DFT results

PET-OMAD-S (machine-learned potential) run on ordered In₀.₂Ga₀.₆Al₀.₂P (R3m, #160) finished: formation energy = -0.4 eV atom⁻¹
r²SCAN+D3(BJ) run on CuSiO₃ (copper metasilicate) (Pmma, #51), biaxial ε_∥ = +0.5%, (001) plane (remark: not the ground state) finished: magnetic moment per atom = 0.2 μB per atom
PBEsol+D3 run on TlNaS₂ (R-3m, #166) finished: calculated E_g^dir = 0.961 eV
r²SCAN-L run on Ir₂Ti₂Ca (I4/mmm, #139) finished: volume = 20 Å^3/atom
GGA-PBEsol run on B₂NP (R3m, #160), biaxial ε_∥ = +1.5%, (0001) plane finished: strain energy E_s = 6.097 meV atom⁻¹, average in-plane stress (tensile positive) = 7.404 GPa
r²SCAN+D3(BJ)-ATM run on Cu2ZnGeTe4 (I-4), -2% uniaxial strain along [100] finished: strain energy E_s = 1.582 meV atom⁻¹, axial stress under uniaxial loading (tensile positive) = -0.924 GPa
rVV10 run on Pt₃Se₄Te₂ (P3m1, #156), ε_[11-20] = -0.8%, uniaxial finished: density of states N(E) averaged over approximately E_F ± 0.2 eV = 0.346 states/eV per atom, strain energy E_s = 0.464 meV atom⁻¹, axial stress under uniaxial loading (tensile positive) = -0.823 GPa
GGA-PBEsol run on Sn₄AuPd (P4/mmm, #123) finished: minimum optical phonon frequency ω_min at the Γ point (imaginary modes negative) = 46.89 cm⁻¹, phonon-limited in-plane resistivity ρ_ab at 300 K = 15.83 micro-ohm cm, phonon-limited resistivity along the c axis at 300 K = 15.16 micro-ohm cm, electron-phonon coupling constant λ = 0.591, electron mean free path at 300 K = 7.505 nm